Calculated properties

At the RPBE on r2SCAN geometries level, the recoil ejection of HfBr from the surface of amorphous HfO₂ (6.7 OH per nm²) after substitution of Br for OH at 0.8 per nm² (kick along the outward normal to the group HfBr as a whole, which has 6 Hf-O bonds to the surface and whose Hf lies 2.37 Å below the highest atom, 1.19 nm² cell at 0 K) (remark: not checked against measurements; a learned potential made the glass) shows an E_removal (neutral HfBr to infinite separation, unrelaxed) of 18.43 eV.
According to r2SCAN+rVV10, the band of the O-H stretch of hydrogen-bonded OH bonded to Si (one mode per cell) at the reacting site before the step O-MoCl4* + N2H4 → O-MoCl3(NHNH2)* + HCl (earlier: MoCl5 binds at O-H and loses Cl as HCl) on alpha-cristobalite SiO₂ (101) surface carrying 4.9 × 10¹⁴ single silanols/cm² (1.6 nm² cell) (remark: such values missed their lab check in r2SCAN+rVV10; rough for a hydrogen-bonded group) has an anharmonic wavenumber estimated from a Morse potential of 3418 1/cm.
At the PBEsol (partly with r2SCAN force constants) + T-matrix and Boltzmann transport level, Ba on Zn's site in wurtzite ZnO (space group P63mc) (neutral, 1e20 defects/cm³, averaged over directions) (remark: the same calculation in r2SCAN missed its lab check; may not be converged in the phonon mesh) shows a lattice thermal conductivity suppression (1 − κL/κL,0) at 300 K of 46 % and an additional thermal resistivity at 300 K of 18 m K/kW.
According to PBEsol ΔSCF on r2SCAN+rVV10 geometries, a C atom (bonded to 2 H, N and C; one of 6 alike) of intact adsorbed Ta(NtBu)(NEt2)3 on amorphous Al₂O₃ with a surface OH density of 7.2 nm⁻² (coverage 0.45 per nm²) (remark: not checked against measurements; one small patch, and a learned potential made the glass; the surface is metastable, as it has a lower form; at best metastable, as a reacted form is lower) has a core-level C 1s binding-energy shift (relative to C bonded to 2 H, N and C in gaseous Ta(NtBu)(NEt2)3, a mean over 6 such atoms) of -0.87 eV.
According to DFT-r2SCAN, an interstitial cobalt atom in orthorhombic perovskite ZrPbO₃ (space group Pbam) has a Bader charge of the Co atom in charge state +5 of 1.36 e, a Bader charge of the Co atom in charge state +3 of 1.29 e, a Bader charge of the Co atom in charge state +2 of 1.00 e, a Bader charge of the Co atom in charge state +1 of 0.69 e, a Bader charge of the Co atom in charge state 0 of 0.42 e and a Bader charge of the Co atom in charge state -1 of 0.08 e.
According to r2SCAN+rVV10, the reaction 1/2 F2(g) → F(surface) on Si(111)(2×2) + 7.8 F/nm², adsorbed on the bare adatom–rest-atom surface (1.53 nm² cell) (remark: this method missed its lab check on metals; a rebuilt layer, which a real surface needn't reach) has a cumulative average reaction energy up to this coverage, starting from zero of -4.73 eV and an incremental reaction energy, averaged from 5.2 per nm² up to this coverage of -4.63 eV.
At the r2SCAN+rVV10 level, a surface O atom (bonded to 2 Ta, and to Hf of the adsorbate; 1.9 Å below the adsorbate-free surface's top heavy atom; one of 2 alike) beside the adsorbed product of the step O-Hf(C5H5)(NMe2)2* + H2O → O-Hf(C5H5)(NMe2)(OH)* + HNMe2 (earlier: HfCp(NMe2)3 binds at O-H and loses NMe2 as HNMe2) on amorphous Ta₂O₅ with a surface OH density of 4.7 nm⁻² (coverage 0.79 per nm²) (remark: one small patch, and a learned potential made the glass; the surface is metastable, as it has a lower form; the product may have lower forms) shows a shortest O–Ta bond of 2.05 Å, a longest O-Ta bond distance of 2.07 Å and a d(O–Hf_ads) of 2.07 Å.
According to RPBE//r2SCAN+rVV10, the reaction LaCl3* + NH3(g) → LaCl3(NH3)* at a top La atom (originally bonded to 6 O) on clean hexagonal La₂O₃(0001) surface (1.20 nm² cell) (remark: not checked against measurements; a state may be metastable; the last uptake includes an O atom's return to its site) has a ΔE_rxn for the ligand-uptake step of -0.20 eV.
According to DFT-r2SCAN, a pair made of titanium substituting for silicon and chlorine substituting for carbon in 4H-SiC (4H polytype, charge +3, on the C site with 4 Si at 1.89 Å and the Si site with 4 C at 1.88 to 1.89 Å) (remark: such values missed their lab check) has an initial-state chemical shift of the C 1s binding energy with respect to the defect-free host, averaged over 3 atoms located 2.3 Å from the center of the defect of 0.83 eV, an initial-state chemical shift of the Si 2p binding energy with respect to the defect-free host, averaged over 3 atoms located 3.0 Å from the center of the defect of 1.97 eV, an average initial-state C 1s core-level shift (CLS, binding-energy scale) from pristine bulk for 5 atoms in the shell 3.4 Å from the defect center, lower in value of the shell's 2 environments of 1.31 eV, a C 1s BE shift vs. defect-free bulk in the initial-state approximation (single atom 3.4 Å from the defect centre, higher-valued of 2 environments at this distance) of 2.17 eV, an initial-state chemical shift of the Si 2p binding energy with respect to the defect-free host, averaged over 3 atoms located 3.6 Å from the center of the defect of 1.14 eV and an initial-state chemical shift of the C 1s binding energy with respect to the defect-free host, averaged over 3 atoms located 4.4 Å from the center of the defect of 1.33 eV.
At the harmonic transition-state theory on RPBE//rev-vdW-DF2 level, the reaction Ru(MeCp)2* → Ru(cyclo[C(CH2)CHCHCHCH])(MeCp)* + H* on Ru(0001) precovered with 10.1 H per nm² (1.59 nm² cell) (remark: the search may have missed a lower arrangement of the layer; may be too fast, as any rise to the separated fragments isn't counted; the reactant is unbound in this method, so this means little) shows a log₁₀ of the forward rate constant kf (s⁻¹) at 200 °C of 5.5, a log₁₀ of the forward rate constant kf (s⁻¹) at 300 °C of 6.8 and a log₁₀ of the forward rate constant kf (s⁻¹) at 400 °C of 7.7.
At the DFT-r2SCAN level, the sulfur–vacancy pair in alpha-Ge (at the measured lattice, charge 0) (remark: such values missed their lab check; the ground state's spin is unsure; one k-point can split like atoms by about 0.3 eV) shows an initial-state Ge 2p core-level binding energy shift relative to the pristine crystal for an atom 2.7 Å from the defect center of -0.67 eV, an initial-state chemical shift of the Ge 2p binding energy with respect to the defect-free host, averaged over 2 atoms located 2.8 Å from the center of the defect of 0.16 eV, an initial-state chemical shift of the Ge 2p binding energy with respect to the defect-free host, averaged over 3 atoms located 3.1 Å from the center of the defect of 0.68 eV, an initial-state chemical shift of the Ge 2p binding energy with respect to the defect-free host, averaged over 2 atoms located 4.0 Å from the center of the defect of 0.16 eV, a mean initial-state Ge 2p binding energy shift from the pristine crystal for 2 atoms at 4.1 Å from the defect centre, 3rd highest in value of 3 inequivalent sets there of -0.23 eV and a Ge 2p BE(defective) − BE(pristine), initial state only, single atom, 2nd highest value of 3 kinds of site at 4.1 Å from the defect centre of -0.13 eV.
According to optB88-vdW//rev-vdW-DF2, Rh(C2H4)2(acac) adsorbed on Rh(111) precovered with 10.2 H per nm² (1.57 nm² cell, acac: acetylacetonate) (remark: the same calculation in rev-vdW-DF2 missed its lab check on clean surfaces; it may split as it lands) has a shift in adsorption energy vs. the clean surface (positive if weaker) of 0.31 eV.
According to a mean-field microkinetic model on rev-vdW-DF2 (worse than guessing on published processes), thermal ALD of Ir on Ir(100) from Ir(MeCp)(chd), then HCOOH (doses: 10 Pa for 2 s then 100 Pa for 10 s, with 5 s purges, chd: 1,3-cyclohexadiene) (remark: this model missed its lab check; the precursor already loosens a ligand as it lands; the model has no sink for the precursor's carbon, so any that stays limits growth; self-limited growth, with solid C favoured) has a net Ir GPC at 300 °C of 0.69 atoms/nm² and a net Ir GPC at 400 °C of 2.0 atoms/nm².
At the DFT-PBEsol level, Cu substituting for Al at the Σ5 (210)[001] symmetric tilt grain boundary in RuAl with the CsCl structure (one solute atom per 1.19 nm²) (remark: not checked against measurements) shows an E_seg at the most stable segregation site, relative to a substitutional site in bulk RuAl (negative if bound) of -0.53 eV.
At the PBEsol on HSE06 geometries level, osmium substituting for zirconium in monoclinic ZrO₂ (charge +2, spin 1, about C1 symmetry, nucleus: Zr with 7 O at 2.04 to 2.27 Å, 3.46 Å from the atom with the most spin) shows a site spin magnetisation (Voronoi-cell integration) of 0.007 electrons.
According to HSE06 ΔSCF on r2SCAN+rVV10 geometries, a C atom (in C2H3O2; bonded to 2 O and C) of reacted acetic acid (split into C2H3O2 (on Si) and H (on N)) on a-Si₃N₄ terminated by F (4.3 nm⁻²) and NH (4.3 nm⁻²) (coverage 0.86 per nm²) (remark: its lab check passed, but had no case like this; one small patch, and a learned potential made the glass; the surface is metastable, as it has a lower form; other products may be lower; less sure, as electrons probably drifted into a level that the hole pulls down) has a C 1s BE (vs. E_vac of the adsorbate-free surface, one-point calibration to experiment) of 294.30 eV.